Sc<sub>2</sub>InAlN<sub>4</sub> (space group P2/m) was studied in WC (remark: doubtful: it includes the strain energy of another functional's geometry), where its formation energy per atom equals -1.5 eV atom⁻¹.

Within MS-B86bl, SrTa<sub>2</sub>O<sub>6</sub> (space group C2/m) is found to have a formation energy per atom of -2.9 eV atom⁻¹.

Within r2SCAN+rVV10, TiMn2S6 (space group P-3m1) is found to have a formation energy per atom of -1.1 eV atom⁻¹.

Ti<sub>2</sub>NbSn (space group Ama2) was studied in r2SCAN+SOC, where its formation energy per atom equals -0.3 eV atom⁻¹.

KInH<sub>2</sub> (space group Cmcm) was studied in rSCAN, where its formation energy per atom equals -0.2 eV atom⁻¹.

Pb<sub>3</sub>ZnSe<sub>2</sub>Te<sub>2</sub> (space group Amm2) was studied in r2SCAN+rVV10, where its formation energy per atom equals -0.5 eV atom⁻¹.

Ti<sub>6</sub>In<sub>2</sub>O (space group P4/mmm) was studied in MS-B86bl, where its formation energy per atom equals -0.7 eV atom⁻¹.

InB<sub>4</sub>NAs<sub>4</sub> (space group R3m) was studied in HSE06, where its formation energy per atom equals -0.1 eV atom⁻¹.

AgCu2Sn (space group I-4m2) was studied in HSE06 (remark: doubtful: it includes the strain energy of another functional's geometry), where its formation energy per atom equals 0.0 eV atom⁻¹.

Within mBEEF, ZrIrGe (space group P-6m2) is found to have a formation energy per atom of -0.9 eV atom⁻¹.

Zr<sub>3</sub>PtS<sub>3</sub>Se<sub>5</sub> (space group P3m1) was studied in r²SCAN (remark: doubtful: it includes the strain energy of another functional's geometry), where its formation energy per atom equals -1.3 eV atom⁻¹.

NbV<sub>2</sub>Mn<sub>3</sub>Al<sub>6</sub> (space group Imm2) was studied in RPA@r2SCAN, where its formation energy per atom equals -0.3 eV atom⁻¹.

Within mBEEF, Al<sub>3</sub>PAsSb (space group C222<sub>1</sub>) is found to have a formation energy per atom of -0.5 eV atom⁻¹.

LiAt (space group F-43m) was studied in HSE06, where its formation energy per atom equals -1.4 eV atom⁻¹.

Within LDA, InSBr (space group P3m1) (remark: doubtful: it includes the strain energy of another functional's geometry) is found to have a formation energy per atom of -0.9 eV atom⁻¹.

Hf4CoAg (space group P4/mmm) was studied in PBEsol, where its formation energy per atom equals -0.2 eV atom⁻¹.